crystal  symmetry  method  V/N [Å³/atom]
Pb4Ca2Te3Se3  Pmmm, No. 47  LAK  33